Within r2SCAN+rVV10//rev-vdW-DF2, CHC(CH)N adsorbed on the Si-terminated CoSi2(111) surface precovered with 16.1 Si atoms/nm² (periodic surface cell of 1.12 square nanometres) (remark: the same calculation in rev-vdW-DF2 missed its lab check on clean surfaces) is found to have a formation energy relative to CH4(g), NH3(g) and H2(g) of 6.25 eV and an adsorption energy penalty vs. the clean surface (positive = weaker binding) of 1.50 eV.
TiCl2_ad → TiCl_ad + Cl_ad on Al-terminated γ-TiAl (110) was studied in optB88-vdW//rev-vdW-DF2 (remark: the same calculation in rev-vdW-DF2 missed its lab check), where its forward barrier Ea,fwd, referenced to the adsorbed reactant equals 0.87 eV.
an isolated pair of neutral Si and Ba atoms (lowest electronic state found, classical scattering by the repulsive part of the potential, by centre-of-mass energy) was studied in scalar-relativistic PBE0 (remark: not checked against measurements), where its σMT(E = 100 eV) equals 4.65 Å², its σMT(E = 300 eV) equals 2.65 Å², its σMT(E = 1000 eV) equals 1.29 Å² and its σMT(E = 3000 eV) equals 0.609 Å².
dissociative electron capture by Ni(C2H4) in the gas phase to form Ni⁻ and C2H4 was studied in ωB97M-V//ωB97X-D3(BJ) (remark: not checked against measurements; unsure, as CCSD(T) disagrees), where its thermochemical threshold Eth(0 K) equals 0.00 eV.
Within rev-vdW-DF2, the band of the antisymmetric stretch of H bonded to B and Si (mixed with the symmetric stretch of H bonded to B and Si; one mode per cell) at the reacting site after the step B2H6(g) → BH3* + BH3(g) (at the two atoms of one dimer (bare Si and bare Ge)) on otherwise H-covered Si(001)-2×1 (2.4 nm² cell) (remark: not checked against measurements; the product may have lower forms) is found to have an IR intensity per cell with the field normal to the surface of 5.2 km/mol.
Within ωB97M-V//r2SCAN+rVV10, the reaction HfCl4 → HfCl3* + Cl* on a-MoO3 surface (4.1 OH nm⁻²) representing the native oxide of molybdenum (1.46 nm² periodic slab model) (remark: not checked against measurements; one patch of a glass that a learned potential made) is found to have a reaction energy with the products still adsorbed, referenced to the separated reactants of -0.94 eV.
Within B2GP-PLYP-D3(BJ)//ωB97X-D3(BJ), the gas-phase dissociative ionization e⁻ + n-C3F7 → C3F6⁺ + F + 2 e⁻ (parent molecule: heptafluoropropyl radical) (remark: not checked against measurements) is found to have a thermochemical threshold Eth(0 K) of 12.89 eV.
Within HSE06 on r2SCAN geometries, a Ga atom (bonded to 4 O; 3.99 Å from the defect) at an O vacancy (charge 0; the missing O was bonded to 2 In and 2 Zn; nearest metals Zn at 1.7 Å, In at 1.9 Å, In at 2.1 Å, Zn at 2.6 Å and Zn at 3.2 Å) in amorphous InGaZnO4 (cooled at 270 K/ps) (remark: such values missed their lab check; a learned potential made the glass) is found to have a ⁷¹Ga quadrupole coupling constant (C_Q) of 14.6 MHz.
Within DD-PBE0, N on O's site in amorphous In-Ga-Zn oxide (In:Ga:Zn = 3:1:2) (at an O site originally bonded to In at 2.03 Å, In at 2.05 Å, In at 2.08 Å, Fermi level at the conduction band minimum, against ½N2 and ½O2) (remark: a learned potential made the glass; not checked against measurements, and a related check on crystals missed; a single hole may be bound too weakly; one site in one model) is found to have a formation energy in charge state 0 of 4.68 eV.
an intermediate in the gas-phase exchange of ligands between SnCl2 and Al(CH3)3 to give Sn(CH3)Cl and Al(CH3)2Cl (singlet, with both the reactant and the product bonds) was studied in r2SCAN-D4//ωB97X-D3(BJ) (remark: not checked against measurements), where its enthalpy change from the free reactants at 298 K equals -90.7 kJ/mol.
Within transition-state theory on PBE0-D3(BJ), the gas-phase reaction GaH2F → GaH + HF (remark: not checked against measurements) is found to have a log10[k∞(200 °C)/s⁻¹] of -11.0, a log10[k∞(300 °C)/s⁻¹] of -6.6 and a log10[k∞(400 °C)/s⁻¹] of -3.6.
the gas-phase dissociative electron attachment e⁻ + GeCl2(PH3) → GeCl2⁻ + PH3 was studied in ωB97M-V//ωB97X-D3(BJ) (remark: not checked against measurements), where its thermochemical threshold Eth(0 K) equals -1.08 eV.
Within optB88-vdW//rev-vdW-DF2, the reaction IrCl3* + Si(CH3)3* → IrCl2* + SiCl(CH3)3* on Ir(111) (remark: the same calculation in rev-vdW-DF2 missed its lab check) is found to have an ETS − EIS, with the reactants adsorbed separately as the initial state of 1.44 eV.
Within DFT (LDA), wurtzite ZnO co-doped with Na (16.7% of cation sites) and Al (16.7% of cation sites) (zero pressure, single Zn32Na8Al8O48 SQS realization, lowest switching path found with all atoms free to move independently, 48 f.u.) (remark: not checked against measurements) is found to have a barrier height for polarization switching of 39.9 meV per formula unit.
A defect pair of As substituting for Ge and N substituting for O in rutile GeO2 (charge 0, atom: N with 1 As at 1.78 Å and 2 Ge at 1.85 to 1.86 Å, part of the defect) was studied in HSE06 ΔSCF on r2SCAN geometries (remark: such values missed their lab check), where its N 1s core-level shift with respect to N_O in the -1 charge state equals 1.01 eV.
Within HSE06 on r2SCAN geometries, an O atom (bonded to 2 In and 1 Ga; 3.22 Å from the defect) at interstitial H (charge -1; as a hydroxyl; nearest metals In at 2.6 Å, In at 2.7 Å, In at 2.9 Å, In at 2.9 Å and Ga at 3.2 Å) in amorphous In-Ga-Zn oxide (In:Ga:Zn = 3:2:1) (remark: such values missed their lab check; a learned potential made the glass; it may ionize in a larger cell; metals trap two of the electrons, and in HSE06 such forms are almost never as stable as charge +1) is found to have a ¹⁷O quadrupole coupling C_Q (eQV_zz/h) of 6.05 MHz.
An inhibitor layer of pyridine (bound by pyridine → pyridine*) on amorphous Ta2O5 with 4.7 OH/nm² (1.27 nm² periodic slab model) was studied in HSE06-D3(BJ)//r2SCAN+rVV10 (remark: r2SCAN+rVV10 missed its lab check on layers' densities and losses; one more molecule would fit; one patch of a glass that a learned potential made; the slab has a lower form), where its saturation uptake per unit area, until sites run out or further molecules gain over 0.5 eV less than the first equals 1.6 molecules per nm².
Isopropanol adsorbed on amorphous HfO2 with 6.7 OH/nm² (1.19 nm² periodic slab model) was studied in transition-state theory on rev-vdW-DF2//r2SCAN+rVV10 (remark: not checked against measurements; one patch of a glass that a learned potential made), where its Arrhenius activation energy of molecular desorption at 250 °C equals 0.94 eV, its decadic logarithm of the molecular desorption rate constant in s⁻¹ at 150 °C equals 6.0, its decadic logarithm of the molecular desorption rate constant in s⁻¹ at 250 °C equals 8.2, its decadic logarithm of the molecular desorption rate constant in s⁻¹ at 350 °C equals 9.7 and its decadic logarithm of the molecular desorption rate constant in s⁻¹ at 450 °C equals 10.7.
Within r2SCAN+rVV10//rev-vdW-DF2, Ni(dmap)2 adsorbed on Ni/Si-terminated NiSi(111) precovered with 2.6 Si per nm² (1.54 nm² cell, dmap: 1-dimethylamino-2-propoxide) (remark: the same calculation in rev-vdW-DF2 missed its lab check on clean surfaces) is found to have an adsorption energy (negative values indicate binding) of -2.05 eV.
the gas-phase dissociative ionization e⁻ + GeH2(NHMe2) → GeH(NHMe2) + H⁺ + 2 e⁻ was studied in CCSD(T)//ωB97X-D3(BJ) (remark: not checked against measurements), where its thermochemical threshold Eth(0 K) equals 16.66 eV.
the gas-phase dissociative ionization e⁻ + SiF3(NH3) → SiF3⁺ + NH3 + 2 e⁻ was studied in ωB97M-V//ωB97X-D3(BJ) (remark: not checked against measurements), where its thermochemical threshold Eth(0 K) equals 9.46 eV.
Within r2SCAN on r2SCAN+rVV10 geometries, one HCl molecule in a-SiOCN containing 11 at.% H (Si40O40N18C10H14 cell) (at the migration bottleneck of one glass model, inside a ring with 7 Si, 2 N and 5 O members, centred 1.75 Å from the nearest atom before gas insertion, tightest contact 1.84 Å from guest H to host O) (remark: not checked against measurements; the glass is a bond-switching model; for the intact gas, which may also react with the glass) is found to have a gas permeation barrier, taken as the maximum insertion energy along the easiest path through the glass with respect to the free gas of 2.96 eV and an activation energy for diffusion, from the most stable site to the top of the easiest path through the glass of 3.29 eV.
the aqueous conversion of [Hg(C3H3O4)(OH)(H2O)2] (seesaw, singlet, ligand bound by 1 carboxyl O, protonated at carboxyl O) to [Hg(C3H3O4)(OH)(H2O)3] (square pyramidal, singlet, ligand bound by 1 carboxyl O, protonated at carboxyl O) (balanced by liquid water; ligand, in any protonation state: malonate) was studied in ωB97M-V/SMD//B3LYP-D4 with 12 explicit outer waters and a learned potential's vibrations (remark: not checked against measurements; unsure by about 10 kJ/mol), where its ΔG⦵ at 25 °C equals 19.0 kJ/mol.
Within r2SCAN+rVV10, the reaction Al-O + H2O → Al-OH + H-O of one molecule with one Al-O bond in amorphous Zr2Al2O7 (at one 1.79 Å bond picked for a low product, with the attacked Al bonded to 4 O, and the leaving O to 2 Al and 1 Zr at angles of 112° and 135° to the bond) (remark: a learned potential made the glass; other bonds change too; the molecule falls apart with no barrier; the attacked bond doesn't fully break) is found to have a ZPE correction to the reaction energy (from the gas-phase molecule and pristine glass) of 0.15 eV.